r2SCAN+rVV10 predicts that a surface Zn atom (bonded to 4 O, and to F of the adsorbate; 1.2 Å below the adsorbate-free surface's top heavy atom) beside intact adsorbed BF3 on hydroxylated wurtzite ZnO(0001), with 5.6 bridging OH per nm² (coverage 0.92 per nm²) (remark: the slab has an unscreened polarization field; a bond of the surface opens) has a length of the shortest zinc–oxygen bond of 1.98 angstrom, a distance from Zn to its farthest bonded O neighbor of 2.18 angstrom and a Zn–F bond length to the adsorbate of 2.18 angstrom. PBE0-D3(BJ)/SMD//B3LYP-D4 gives Si–Si bond rupture in aqueous medium with OH⁻ as the etching species (silicon represented by the cluster SiH(SiH3)2–SiH3) (no further explicit waters, etchant at 1 mol/L, associative path) (remark: this method missed its lab check; with so few waters the barrier may be far off) an activation free energy at 25 °C (largest rise from the reactants or any earlier minimum) of 34.8 kJ mol⁻¹ and a log10 of the reaction rate per bond in 1/s from the Eyring equation at 25 °C with 1 M etchant of 6.7. PBEsol predicts that the band of the scissor of NH2 bonded to Hf (mixed with the scissor of NH2 bonded to Si; one mode per cell) at the reacting site before the step N-Hf(NH2)(NMe2)2* + NH3 → N-Hf(NH2)2(NMe2)* + HNMe2 (earlier: Hf(NMe2)4 binds at N-H and loses NMe2 as HNMe2, then NH3 replaces the grafted group's NMe2 with NH2, releasing HNMe2) on β-Si3N4(0001) with 6.0 NH2 and 6.0 NH per nm² (1.5 nm² cell) (remark: not checked against measurements; rough, from few k-points) has an in-plane IR intensity per cell (x + y) of 25 km/mol. PBEsol + non-self-consistent spin-orbit coupling on rescaled r2SCAN geometries predicts that a free-standing (010) nanofilm (thickness 0.77 nm) of orthorhombic RhSi (Pnma) (5 atomic layers, 300 K, current along [001]) (remark: not checked against measurements; functionals differ widely on its moments) has a ballistic conductance per unit width at E − E_F = -0.2 eV of 2.17 G₀/nm, a ballistic conductance per unit width at E − E_F = -0.1 eV of 2.25 G₀/nm, a ballistic conductance per unit width at E − E_F = +0.1 eV of 3.09 G₀/nm and a ballistic conductance per unit width at E − E_F = +0.2 eV of 2.84 G₀/nm.